Computed values

1. MgSb2 (space group I4_122), temperature: 300, mass of: Mg, mass: 112.4: Boltzmann equation in r²SCAN+rVV10, with Mg's mass set to 112.4 wave-like tunneling fraction of the lattice thermal conductivity at 300 K from the Boltzmann transport equation in r2SCAN with the mass of one element altered 3.14 %, 4-phonon to total scattering rate ratio τ_4ph⁻¹/τ_tot⁻¹ for heat-carrying modes with one element's mass rescaled (phonon BTE, r2SCAN, 300 K) 9.4 %, phonon mean free path at 50% cumulative lattice thermal conductivity at 300 K (BTE, r2SCAN, one element's mass changed) 46.7 nm, BTE-calculated LTC along the a axis at 300 K using r2SCAN with one element assigned a different mass 1.79 W/m-K, phonon thermal conductivity along the b axis at T = 300 K from r²SCAN Boltzmann transport calculations with the mass of one atomic species modified 1.79 W/m-K, c-axis lattice thermal conductivity at 300 K from the Boltzmann transport equation in r2SCAN with the atomic mass of one element altered 2.74 W/m-K
2. K3GaO3 (space group P63/m): HSE total magnetic moment per atom 0.00 μ_B/atom